DFT results

| formula | symmetry | theory | elastic constant C33 [GPa] | elastic constant C44 [GPa] | Poisson's ratio (Hill average) | longitudinal speed of sound in a polycrystal [km/s] | transverse speed of sound in a polycrystal [km/s] | elastic Debye temperature [K] |
|---|---|---|---|---|---|---|---|---|
| tetragonal BaIr<sub>2</sub>BAs | I4mm | DFT-PBEsol | 113.4 | 42.89 | 0.246 | 4.158 | 2.414 | 300.0 |